DFT results

Crystal & Case & Theory & Remark & Result \\
\hline
Cl substituting for Al at the coincidence interface of NiAl(110) with N-terminated wurtzite AlN(000-1) & one solute atom per 0.93 nm², matched at 8:11 surface cells, rotated by 12.4°, AlN strained by 3.7% and -2.7% & GGA-PBEsol & the same calculation in r2SCAN missed its lab check; an idealized interface, with no sites tried inside the AlN; the conductor would break within itself first & effect of solute on work of separation, per solute atom, Rice-Wang (positive = cohesion-enhancing, negative = embrittling), NiAl-side fracture surface carrying the solute -2.29 eV \\
argon at the coincidence-lattice interface between Mo(110) and bcc Ta(110) & one solute atom per 0.63 nm², with Ta strained 1.1% and 1.1% to fit a 9:8 surface-cell match at 19.5° rotation & RPBE & the same calculation in r2SCAN missed its lab check; an idealized interface, with no sites tried inside the Ta; an atom of the conductor has entered the other material & Rice-Wang ΔW$_{sep}$ per solute, solute retained on the cleaved Mo surface (< 0 embrittling) -8.30 eV \\